Simulation summary

TiSi2 (P3212, #153), Sn_Si, 1 of 18 replaced by SevenNet-l3i5 (machine-learned potential) -> substitution energy 1.09 eV
GaAlSb2 (I-42d, #122), (110) slab, 8.7-Å-thick slab by HISS+SOC -> CBM depth below vacuum 3.89 eV